When the F_O-F_O complex in polar orthorhombic hafnia in #29 (charge -1, spin 1/2, on the O site with 3 Hf at a mean 2.10 Å and the O site with 4 Hf at a mean 2.18 Å, about C1 symmetry, nucleus: O with 3 Hf at 2.02 to 2.18 Å, 2.18 Å from the atom with the most spin) is calculated with r2SCAN on HSE06 geometries (remark: this charge is never the stable one; the electron may be partly the host's own; in a test radical the isotropic part was over 25% off the all-electron value), the a_iso(¹⁷O) is -15.7 MHz and the A_dip(¹⁷O) (A∥ = A_iso + 2A_dip) is -3.50 MHz.